Task: estimate the scalar-relativistic Hartree-Fock result for a single gas-phase pair of neutral K and Ba atoms (lowest electronic state found, relative to the separate atoms) (remark: not checked against measurements).
Answer: energy relative to the separated atoms at R = 0.25 Å 10799.1 eV, energy relative to the separated atoms at R = 0.3 Å 6995.7 eV, energy relative to the separated atoms at R = 0.35 Å 4727.9 eV, energy relative to the separated atoms at R = 0.4 Å 3335.4 eV, energy relative to the separated atoms at R = 0.45 Å 2438.0 eV and energy relative to the separated atoms at R = 0.5 Å 1823.8 eV

Task: estimate the r²SCAN + T-matrix and Boltzmann transport result for the point defect Ga_Al in zinc-blende AlAs (neutral, 1e20 defects/cm³) (remark: this method missed its lab check).
Answer: mean phonon-defect scattering rate τ⁻¹ at 0.5 THz from the mass perturbation V_M alone 0.0052 ns⁻¹, mean phonon-defect scattering rate τ⁻¹ at 1 THz from the mass perturbation V_M alone 0.10 ns⁻¹, mean phonon-defect scattering rate τ⁻¹ at 1.5 THz from the mass perturbation V_M alone 0.74 ns⁻¹, mean phonon-defect scattering rate τ⁻¹ at 2 THz from the mass perturbation V_M alone 4.7 ns⁻¹, mean phonon-defect scattering rate τ⁻¹ at 3 THz from the mass perturbation V_M alone 24 ns⁻¹ and mean phonon-defect scattering rate τ⁻¹ at 4 THz from the mass perturbation V_M alone 13 ns⁻¹

Q: What does r²SCAN ΔSCF on r²SCAN+rVV10 geometries give for a C atom (bonded to H, 2 C and Mg; C-C 1.39 to 1.47 Å, C-Mg 2.56 Å) of intact adsorbed MgCp2 on a-InGaZnO4 (6.9 OH/nm²) (coverage 0.86 per nm²) (remark: its lab check passed, but had no case like this; one small patch, and a learned potential made the glass; the surface is metastable, as it has a lower form; partly dissociated, with a bond stretched by over 18%; a bond of the surface opens)?
A: The binding energy E_b of the carbon 1s level with respect to the vacuum level of the surface without adsorbates (calibrated to one measured line) is 288.76 eV.

Q: What does RPBE give for OH adsorbed on bare Ir(111) (coverage 0.98 per nm², intact)?
A: The shortest bond from adsorbate O to surface Ir is 2.18 angstrom.

Q: What does PBE0-D3(BJ)//ωB97X-D3(BJ) give for the gas-phase dissociation GaMe2(OiPr) → GaMe2 + OiPr (remark: not checked against measurements)?
A: The ΔE_diss(0 K) is 3.94 eV.

Task: estimate the r²SCAN on r²SCAN+rVV10 geometries result for a Si atom (in a molecule with no bond to the surface; bonded to 3 H and N) of intact adsorbed SiH3(NiPr2) on a-SiO2 (4.1 OH/nm²) (coverage 0.69 per nm²) (remark: one small patch, and a learned potential made the glass; the surface is metastable, as it has a lower form; at best metastable, as a reacted form is lower).
Answer: Bader atomic charge q(Si) in the electronic ground state 2.71 e, Bader charge of Si with the core hole (hole charge included) 2.07 e and core-hole-induced increase in the adsorbate's Bader electron count (overestimates CT) 0.06

Q: What does HISS give for H interstitial in amorphous In-Zn-O (In:Zn = 2:1) (remark: a learned potential made the glass; not checked against measurements)?
A: The sample-to-sample standard deviation of the transition level ε(+1/-1) between the lowest-energy sites of the respective charge states, with only the hydride counted at q = -1 is 0.13 eV.

Q: What does harmonic transition-state theory on RPBE//rev-vdW-DF2 give for the reaction CCN* → CN* + C* on Si-terminated TaSi2(10-12) (remark: the surface itself rearranges)?
A: The log10 k_f(200 °C) in s⁻¹ is -1.2, the log10 k_f(300 °C) in s⁻¹ is 1.3, the log10 k_f(400 °C) in s⁻¹ is 3.0 and the log₁₀(k_−1/s⁻¹), reverse step, per site with θ = 1 for each reacting adsorbate, T = 300 °C is 7.4.

Task: estimate the RPBE result for a single Cu adatom on one pseudomorphic layer of Ag grown on Mo(110) (remark: not checked against measurements; the clean slab's structure differs between functionals; the added element's arrangement is assumed).
Answer: activation energy for adatom hopping along the easiest direction 0.224 eV and surface exchange barrier 0.520 eV

Q: What does ωB97M-V//ωB97X-D3(BJ) give for dissociative electron attachment to gas-phase TeH yielding H⁻ and Te (remark: not checked against measurements)?
A: The thermodynamic threshold (T = 0 K) is 1.97 eV.

Task: estimate the r²SCAN+rVV10 result for wurtzite AlN with Ca on 25% of the cation sites and Zr on 25% of the cation sites (stress-free, one quasi-random Al24Ca12Zr12N48 cell, uniform polarization reversal through the layered hexagonal structure).
Answer: mean anion shift relative to the cation sublattice 0.968 angstrom and Z* of an anion averaged over its travel -3.09 e

Q: What does PBE0-D3(BJ)//ωB97X-D3(BJ) give for the gas-phase ion-pair formation e⁻ + Zr(NEtMe)3 → Zr(NEtMe)2⁺ (rearranged) + NEtMe⁻ + e⁻ (remark: not checked against measurements)?
A: The thermodynamic threshold (T = 0 K) is 8.24 eV.